Computed values

Formula; Symmetry; Theory; Result
VMg3S4; R-3m; HSE06; theoretical smallest direct band-gap energy Eg,dir 3.16 eV
La6O10; P-31m; HSE06; "theoretical smallest direct band-gap energy Eg,dir 4.95 eV; theoretical band gap including spin-orbit coupling 4.93 eV"
YSiHBrF3; Pm; HSE06; "theoretical smallest direct band-gap energy Eg,dir 3.72 eV; theoretical band gap including spin-orbit coupling 3.72 eV"
Al7MgAg9Se16; P-43n; HSE06; theoretical smallest direct band-gap energy Eg,dir 1.70 eV
CuGaF4; P21/c; HSE06; "theoretical smallest direct band-gap energy Eg,dir 2.84 eV; theoretical band gap including spin-orbit coupling 2.82 eV"
RbTiO10N3; P21; HSE06; "theoretical smallest direct band-gap energy Eg,dir 4.45 eV; theoretical band gap including spin-orbit coupling 4.45 eV"
SnNi2Sc2Te; P-4m2; HSE06; theoretical smallest direct band-gap energy Eg,dir 0.24 eV
magnesium boronitride; P4/mmm; HSE06; theoretical smallest direct band-gap energy Eg,dir 1.50 eV